Calculated properties

compound & space group & case & method & largest spin moment on one atom [μB] \\
\hline
NiCr2SnO6 & R3 & - & BEEF-vdW & 2.837 \\
CaFeOTe & P2$_1$/m, No. 11 & -2% biaxial strain in the (001) plane & B3PW91 & 3.480 \\